{"compound": "amorphous indium gallium zinc oxide with an atomic ratio of In:Ga:Zn = 2:3:1", "system": "O atom (bonded to 2 Ga and 1 Zn at 1.83 to 1.97 Å), pristine, quenched model 4", "method": "HSE06 on r²SCAN geometries", "remark": "such values missed their lab check; a learned potential made the glass", "¹⁷O C_Q [MHz]": 4.44}